Relaxed structures from a DFT study of the aqueous cleavage of the Si-O bond of Si(OH)2-O in the ring Si(OH)2O(SiH2O)2 (a cluster model of strained SiO2) by F⁻ with NH4⁺; 3 further explicit waters, its parts already together

They can include metastable forms and fragments. Learned potentials proposed many of the starting structures.

The reactants' complex (1 F, 16 H, 1 N, 8 O and 3 Si atoms, singlet), relaxed in B3LYP-D4 in a continuum of water:
29
pbc="F F F"
O -0.898 -1.267 -1.325
Si 0.045 -1.289 -0.018
O -0.634 -0.552 1.268
O 0.41 -2.855 0.317
Si 1.819 -3.692 0.499
O 3.044 -2.625 0.199
Si 3.061 -1.022 -0.2
O 1.488 -0.535 -0.265
F -1.59 0.987 -2.181
N 0.554 2.329 -1.426
O -0.283 2.208 1.287
O -3.264 -0.286 1.259
O -2.805 2.032 -0.082
H -1.211 -0.37 -1.689
H -1.635 -0.524 1.329
H 1.928 -4.189 1.883
H 1.872 -4.79 -0.484
H 3.689 -0.849 -1.523
H 3.772 -0.263 0.847
H 0.644 3.259 -1.848
H 0.404 2.414 -0.399
H -0.282 1.817 -1.834
H 1.41 1.794 -1.602
H 0.089 2.6 2.091
H -0.303 1.236 1.438
H -3.664 -0.102 2.123
H -3.227 0.591 0.791
H -2.405 1.653 -0.908
H -2.028 2.291 0.453

The products' complex (1 F, 16 H, 1 N, 8 O and 3 Si atoms, singlet), relaxed in B3LYP-D4 in a continuum of water:
29
pbc="F F F"
O 0.928 -1.481 2.405
Si 1.425 -0.044 1.845
O 0.222 0.918 1.365
O 2.56 -0.209 0.702
Si 3.356 0.292 -0.643
O 2.514 1.447 -1.43
Si 0.994 1.839 -1.986
O -0.135 1.099 -1.115
F 2.139 0.648 3.115
N -2.47 -0.066 1.438
O -2.787 1.02 -1.147
O -0.218 -1.558 -1.415
O -1.072 -2.506 0.939
H 0.201 -1.944 1.906
H 0.069 1.033 0.335
H 4.653 0.869 -0.234
H 3.539 -0.892 -1.508
H 0.942 1.435 -3.416
H 0.92 3.321 -1.898
H -2.769 0.322 0.512
H -1.593 0.418 1.705
H -3.197 0.071 2.145
H -2.24 -1.073 1.334
H -3.155 1.915 -1.182
H -1.795 1.137 -1.21
H -0.791 -1.739 -2.174
H -0.207 -0.562 -1.326
H -0.794 -2.25 0.015
H -1.241 -3.46 0.923

An intermediate (1 F, 16 H, 1 N, 8 O and 3 Si atoms, singlet), relaxed in B3LYP-D4 in a continuum of water:
29
pbc="F F F"
O 0.687 1.035 0.984
Si 0.924 -0.554 0.472
O -0.317 -1.596 0
O 2.478 -1.161 0.511
Si 3.825 -1.309 -0.393
O 3.527 -0.664 -1.883
Si 2.136 0.048 -2.434
O 1.046 0.035 -1.232
F 0.649 -1.05 2.076
N -2.974 0.897 0.545
O -1.419 1.185 -1.831
O -1.291 1.936 2.601
O -2.759 -1.882 1.135
H 0.749 1.675 0.26
H -0.481 -1.575 -0.954
H 4.169 -2.738 -0.55
H 4.939 -0.569 0.235
H 2.454 1.435 -2.847
H 1.65 -0.724 -3.602
H -2.432 1.032 -0.339
H -3.037 -0.121 0.761
H -2.471 1.363 1.331
H -3.912 1.295 0.442
H -1.257 2.117 -2.041
H -0.526 0.806 -1.655
H -0.51 1.58 2.106
H -1.336 1.413 3.416
H -1.827 -1.856 0.801
H -2.685 -2.053 2.085
